Computed values

compound & symmetry & case & functional & magnetic moment [μB/atom] \\
\hline
Ni8N & Fm-3m & spins alternating (001) planes & TASK & 0.45 \\
RuCuC5N6O & I4mm & - & DFT (PBEsol) & 0.07 \\